Task: estimate the r2SCAN+rVV10 result for the (100) face of Rh3NiB2 (space group C2/m) (16.4 Å film).
Answer: theoretical band gap 0.0 eV

Task: estimate the PET-OMAD-S (machine-learned potential) result for the (10-10) face of Mg2Ga (space group P-62m) (20.1 Å film).
Answer: surface energy 0.8 J/m2